Calculated properties

Compound	Case	Theory	Remark	Result
amorphous InGaZnO4 of low density (5.53 g/cm³)	O atom (neighbours Ga at 1.89 Å (which has 4 O), Zn at 1.99 Å (4 O), Ga at 2.10 Å (4 O), In at 2.25 Å (5 O); 2.25 Å from the defect) at an O vacancy (charge +1; the missing O was bonded to 1 In, 1 Ga and 2 Zn; nearest metals Ga at 1.8 Å, Zn at 2.0 Å, In at 2.3 Å, Zn at 2.6 Å and Ga at 3.5 Å)	r2SCAN meta-GGA	not checked against measurements; a learned potential made the glass; this form is never the stable one in HSE06	isotropic ¹⁷O hyperfine coupling -68.7 MHz; principal ¹⁷O hyperfine value (smallest in size) -60.8 MHz; principal ¹⁷O hyperfine value (middle in size) -61.0 MHz; principal ¹⁷O hyperfine value (largest in size) -84.3 MHz
α-cristobalite SiO$_2$(101) with single silanols (one OH per surface Si) at 4.9 per nm²	reaction O-TaCl4* + ZnEt2 → O-TaEtCl3* + ZnEtCl (ligand swap with a co-reactant; following O-H* + TaCl5 → O-TaCl4* + HCl; the grafted Ta is bonded to one O and one OH of the surface), slab model with a 1.63 nm² lateral cell	HSE06-D3(BJ)//r²SCAN+rVV10	not checked against measurements; no saddle was found; the barrier from the intact adsorbed state is unknown	overall barrier (largest rise from any state to a later one, desorption included) 0.79 eV